r2SCAN meta-GGA gives AlN (wurtzite), Zr content 6.25% of cation sites, compensating cation vacancies 2.08% of cation sites ((0001) film at -3% biaxial strain, one quasi-random Al44Zr3N48 cell, lowest unconstrained path found for polarization reversal in 48 formula units) (remark: not checked against measurements) a switching barrier of 67.2 meV per formula unit.